{"formula": "Ba3NbO6", "sg": "P1", "xc": "HSE06, on the structure from r2SCAN, of the electrons alone, at long wavelengths", "birefringence": 0.300, "refractive index": 2.043}
{"formula": "Cu2BaGeTe4", "sg": "#152", "xc": "r2SCAN+rVV10", "shear modulus [GPa]": 22, "Young's modulus [GPa]": 55}